First-principles data

cubic FeSc₃Y (No. 221) | r²SCAN | formation energy: 0.12 eV/atom
trigonal YCaRbBr₆ (No. 163) | r2SCAN+rVV10 | formation energy: -2.17 eV/atom
LaY2Te3 (Immm) | r2SCAN+rVV10 | formation energy: -1.64 eV/atom
tetragonal ZnMn₂ (No. 139) | r²SCAN | formation energy: -0.09 eV/atom
cubic Cu₃Ag₄RbF₁₂ (No. 204) | r2SCAN+U | formation energy: -1.69 eV/atom
monoclinic ZnNaSbSe₃ (No. 11) | r2SCAN+rVV10 | formation energy: -0.70 eV/atom
monoclinic CuPO₃F·2H₂O (No. 14) | r2SCAN+U+rVV10 | formation energy: -1.58 eV/atom
monoclinic Mn₃Ag₂O₈ (No. 12) | r2SCAN+U | formation energy: -1.30 eV/atom